Compound	Case	Theory	Remark	Result
regular Ge-Ge bond with an added O atom near the GeO2/Ge(001) interface	1.1 Å from interface 1 on the Ge side	HISS	one site in one model; one charge is only metastable; the same calculation in HSE06 missed its lab check	Fermi energy relative to the Ge VBM at which charge states 0 and -2 are equally stable 1.65 eV
O vacancy with 2 F atoms added near the interface between HfO2 and Ge(001)	a-HfO2, 0.4 Å from interface 1 = upper Ge(001) surface in contact with HfO2	TASK	one site in one model; one charge is only metastable; includes a wider rearrangement of the stack; the same calculation in HSE06 missed its lab check	Fermi energy relative to the Ge VBM at which charge states 0 and -1 are equally stable 0.81 eV
interstitial H near the SiO2/Ge(001) interface	1.0 Å deep in the amorphous SiO2 measured from interface #2, number of bonds: 1 to O for charge +1 e, 1 to Ge for charge -1 e	TASK	one site in one model; its rebonding leaves an atom further out short of a bond; its depth differs with its charge; the same calculation in HSE06 missed its lab check	Fermi energy relative to the Ge VBM at which charge states +1 and -1 are equally stable 0.40 eV